{"formula": "orthorhombic V3TiC", "sg": "#62", "case": "B_i center", "xc": "r2SCAN meta-GGA", "volume that one added B atom takes up [Å³]": 6.2, "change of the cell's net moment with one B atom added [μB]": 0.00}
{"formula": "rhombohedral MgSc2O", "sg": "#166", "case": "B_i center", "xc": "r2SCAN meta-GGA", "volume that one added B atom takes up [Å³]": 4.9, "change of the cell's net moment with one B atom added [μB]": 0.00}
{"formula": "orthorhombic ScCa2O3", "sg": "#71", "case": "B_i center", "xc": "r2SCAN meta-GGA", "volume that one added B atom takes up [Å³]": 23.7, "change of the cell's net moment with one B atom added [μB]": 0.00}
{"formula": "orthorhombic Cu3Ni2La3", "sg": "#63", "case": "B_i center", "xc": "r2SCAN meta-GGA", "volume that one added B atom takes up [Å³]": 5.9, "change of the cell's net moment with one B atom added [μB]": 0.00}